Simulation summary

BaInF6 [P2/c] | r2SCAN | Ba 5p orbital occupancy per atom: 5.9 | centre of gravity of the occupied Ba 5p states with respect to the top of the valence band: -8.18 eV | In 5s orbital occupancy per atom: 0.4 | centre of gravity of the occupied In 5s states with respect to the top of the valence band: -3.75 eV | In 5p orbital occupancy per atom: 0.5 | centre of gravity of the occupied In 5p states with respect to the top of the valence band: -2.20 eV
C3H5CdNO2S [P212121] | HSE06 | calculated Eg^dir: 4.93 eV | calculated energy gap including spin-orbit interaction: 4.52 eV
Sc2CoSn6 [Cmmm] | r2SCAN | average interband dielectric loss factor ε″ over the 800–2500 nm band: 34
CoHfCl6 [C2/c] | r²SCAN+U+rVV10 | in-plane electron effective mass: 9.7 m0 | density of states effective mass for electrons: 11 m0 | CB effective density of states at 300 K: 9.2e+20 per cm³ | energy difference from the first conduction band to the next with the same spin: 0.62 eV | mh*: 11 m0 | in-plane hole mass: 8.4 m0
Y3CoSn2 [Pnma] | r2SCAN | density of states at the Fermi level with spin-orbit coupling: 0.52 per eV per atom
Rb2Hg2TeO6 [C2/m] | HSE06 | calculated Eg^dir: 1.94 eV | calculated energy gap including spin-orbit interaction: 1.92 eV | calculated min. direct gap (incl. SOC): 1.92 eV
Pa2I8Cl [C2/m] | r²SCAN+rVV10 | CBM effective mass: 2.20 m0
CsK5I6 [C2/m] | r²SCAN+rVV10 | E above hull: 16 meV per atom | cohesion energy: 2.87 eV atom⁻¹ | mass density: 3.33 g cm⁻³ | ΔHf (incl. SOC): -1.682 eV atom⁻¹
NbV2Mo [P4/mmm] | r2SCAN | Nb 4d projected DOS at the Fermi level (states/eV per Nb atom): 0.87 | V 3d projected DOS at the Fermi level (states/eV per V atom): 1.12 | Mo 4d projected DOS at the Fermi level (states/eV per Mo atom): 0.64
BiNbSe [C2/m] | r2SCAN | elastic tensor component C46: -2.1 GPa
CaPtZn2 [Pnma] | r2SCAN | reflectivity (450 nm): 46 % | reflectivity (550 nm): 54 % | reflectivity (633 nm): 58 % | reflectivity (650 nm): 59 %
MgVNi6 [P4/mmm] | r2SCAN | reflectivity (450 nm): 68 % | reflectivity (550 nm): 70 % | reflectivity (633 nm): 71 % | reflectivity (650 nm): 72 %
NaInSnSe4 [I-4] | r²SCAN+rVV10 | Na-site Vzz: 0.75 ×10²¹ V/m² | ηQ(Na): 0.00 | abs(CQ) for Na: 1.89 MHz | highest zero-field quadrupole resonance frequency of the Na nuclei: 0.943 MHz | In-site Vzz: 3.01 ×10²¹ V/m² | ηQ(In): 0.00
TaMoB3 [Cmcm] | r2SCAN | real part of the relative permittivity at 633 nm: -14 | optical dielectric constant (imaginary part, 633 nm): 28
Ag3I2Br2 [P-1] | r²SCAN+rVV10 | density of states at the Fermi level with spin-orbit coupling: 0.41 per eV per atom
Ba2AgP [R-3m] | r²SCAN+rVV10 shifted to the HSE06 gap | long-wavelength refractive index: 3.03 | electronic dielectric constant: 9.15 | optical constant n at 589 nm: 4.15 | Δn(λ → ∞): 0.018 | birefringence value (Δn) at λ = 589 nm: 0.248 | optical absorption edge at 1 μm⁻¹ (direct transitions only): 1.27 eV
Fe2Rh4ZnAl [P4/mmm] | r2SCAN | interband ε2 at 0.5 eV: 6.7 | interband ε2 at 0.75 eV: 10 | interband ε2 at 1 eV: 16 | interband ε2 at 1.25 eV: 23 | interband ε2 at 1.5 eV: 35 | interband ε2 at 2 eV: 31
NbCo2Rh [P4/mmm] | r2SCAN | Nb 4d projected DOS at the Fermi level (states/eV per Nb atom): 0.21 | Co 3d projected DOS at the Fermi level (states/eV per Co atom): 0.95 | Rh 4d projected DOS at the Fermi level (states/eV per Rh atom): 0.27
Fe3Pd12Zn [P4/mmm] | r2SCAN | ρλ along the worst axis: 15.0 ×10⁻¹⁶ Ω m² | spin polarization P of the electric current: 51 %
BaSr2In2Sb4 [C2/m] | r²SCAN+rVV10 | elastic tensor component C46: -2.5 GPa
TiNi4Pt3 [I4/mmm] | r2SCAN | L* (CIELAB colour): 85 | CIE 1976 a* coordinate: 2 | CIELAB yellow-blue coordinate b*: -1 | C* (CIELAB color): 3
Cs3Ho2Br9 [R-3c] | r²SCAN+rVV10 | Cs 5p orbital occupancy per atom: 6.0 | centre of gravity of the occupied Cs 5p states with respect to the top of the valence band: -6.53 eV | Ho 5d orbital occupancy per atom: 1.8 | Br 4p orbital occupancy per atom: 5.5 | centre of gravity of the occupied Br 4p states with respect to the top of the valence band: -1.19 eV
YPt2In [P2_1/m] | r2SCAN | bandwidth of hyperbolic dispersion: 0.00 eV | average interband dielectric loss factor ε″ over the 800–2500 nm band: 39
V6O5F19 [Cm] | r²SCAN+U+rVV10 | ratio of bulk modulus to shear modulus: 1.20 | longitudinal elastic wave velocity (vl): 4.28 km s⁻¹ | shear wave velocity: 2.69 km s⁻¹ | vm: 2.96 km s⁻¹ | Debye temperature TD: 386 K | theoretical minimum κL: 1.0 W m⁻¹ K⁻¹